Simulation summary

1. monoclinic ordered Ta1.5Nb0.5O5 in Cm, +0.8% biaxial strain in the (001) plane: DFT (r2SCAN) E_strain 2.736 meV per atom, half-trace of the in-plane stress tensor (compression negative) 4.134 GPa
2. CsHgTlCl6 in P312, +1% uniaxial strain along [11-20]: PET-MAD-S 1.6 (machine-learned potential) E_strain 0.109 meV per atom, uniaxial stress σ (positive in tension) 0.099 GPa
3. orthorhombic SnInAl2Cu2Sc2 in Cmmm, +2.25% biaxial strain in the (100) plane: PET-MAD-S 1.6 (machine-learned potential) E_strain 7.384 meV per atom, half-trace of the in-plane stress tensor (compression negative) 2.814 GPa
4. tetragonal Au4W in I4/m, +2% uniaxial strain along [100]: DFT (PBEsol) E_strain 1.493 meV per atom, uniaxial stress σ (positive in tension) 1.551 GPa
5. orthorhombic InNiCoSb in Pmma, +1.5% biaxial strain in the (100) plane: MACE-MPA-0 (machine-learned potential) E_strain 3.493 meV per atom, half-trace of the in-plane stress tensor (compression negative) 2.118 GPa
6. monoclinic Sc5RbTe8 in C2/m, +1% uniaxial strain along [100]: DFT (PBEsol) E_strain 0.371 meV per atom, uniaxial stress σ (positive in tension) 0.414 GPa
7. gamma-Li3PO4, +2% biaxial strain in the (010) plane: DFT (PBEsol) E_strain 2.760 meV per atom, half-trace of the in-plane stress tensor (compression negative) 2.250 GPa
8. rhombohedral FeLa2LiO6 in R-3, +1.5% uniaxial strain along [0001], other dimensions held: SevenNet-0 (machine-learned potential) (remark: not the ground state) E_strain 1.212 meV per atom, uniaxial stress σ (positive in tension) 2.148 GPa
9. tetragonal Pt2CoCr in P4/mmm, +4.5% biaxial strain in the (001) plane, other dimensions held: MACE-MPA-0 (machine-learned potential) E_strain 76.66 meV per atom, half-trace of the in-plane stress tensor (compression negative) 17.24 GPa
10. GaAlPSb in P3m1, +1.12% shear strain between [0001] and [11-20]: PET-MAD-S 1.6 (machine-learned potential) E_strain 0.229 meV per atom, σ_shear 0.296 GPa
11. monoclinic CuAg6 in C2/m, +5.4% shear strain between [100] and [010]: DFT (r2SCAN) E_strain 7.267 meV per atom, σ_shear 2.622 GPa
12. tetragonal Ni2SrP2 in I4/mmm, -1.2% biaxial strain in the (110) plane: SevenNet-l3i5 (machine-learned potential) E_strain 1.183 meV per atom, half-trace of the in-plane stress tensor (compression negative) -0.948 GPa